Calculated properties

derived from a search for surface states (r²SCAN) predicts that triclinic BaMg₃Ga₂Ge₂O₁₀Cl₂ (space group #2) has a fraction of the bulk semilocal band gap retained at the surface of 98 %.

derived from a search for surface states (r²SCAN) gives trigonal ZnHfN₂ (space group #156) a fraction of the bulk semilocal band gap retained at the surface of 92 %.